DFT results

| Crystal | Symmetry | Method | Remark | RPBE adsorption energy of C relative to that of CO [eV] |
|---|---|---|---|---|
| Pd6SrAs4 | P-6m2, No. 187 | RPBE | +4.73 eV and +4.24 eV on other faces | 4.70 |